First-principles data

| compound | space group | system | theory | ionisation energy [eV] | observed |
|---|---|---|---|---|---|
| cubic LiH | Fm-3m | (110) face, 9.9 Å thick film | PBE | 4.07 | - |
| ZnPS3 | C2/m | sheet, 2 layers | BLYP+D3 | 5.73 | - |
| SnSi2Ge3 | Imm2 | (010) surface, 12.1 Å film, hydrogen-capped | LAK | 4.30 | - |
| wurtzite MgTe | - | (10-10) face, 11.9 Å thick film | PBEsol | 5.88 | - |
| trigonal ordered Cd0.5Hg0.5Te | P3m1 | (11-20) face, 9.2 Å thick film | PBEsol | 5.22 | - |
| CdO | - | (001)-oriented slab, approx. thickness 12 Å, Sr instead of the outermost Cd | revPBE+D3(BJ) | 2.81 | - |
| monoclinic ordered W0.5Mo0.5SSe | Pm | 2D slab, 2 monolayers | PBE+D3(BJ) | 5.13 | - |
| tetragonal CsTlClBr | P4mm | (110) face, 10.3 Å thick film | PBE | 5.20 | - |
| SnPtS2Se2 | C2/m | sheet, 3 layers | HSE06@PBE | 5.80 | - |
| fluorite CdF2 | Fm-3m | (111) surface, 15.6 Å film | r2SCAN | 8.59 | CdF2 (Fm-3m): ionisation energy = 11.7 eV (photoemission threshold, UPS) |
| HfZrS4 | C2/m | sheet, 1 layer | LDA | 6.56 | - |
| cubic HfSiO4 | F-43m | (110) face, 8.7 Å thick film | PBE0@PBE | 7.56 | - |
| CdSe | - | (10-10)-oriented slab, thickness ≈ 15 Å | PBEsol | 5.69 | - |
| rhombohedral Al2O3 | R-3 | (11-20) face, 9.6 Å thick film | HSE06@PBE | 8.66 | - |
| orthorhombic SrCO3 | Pnma | (110) face, 5.6 Å thick film | PBE0@PBE | 7.66 | - |
| ZB GaAs | - | (110) face, 10.2 Å thick film | PBE | 4.91 | ionisation energy = 5.4 eV (single crystal, (110) face, cleaved surface, photoelectric yield spectra) |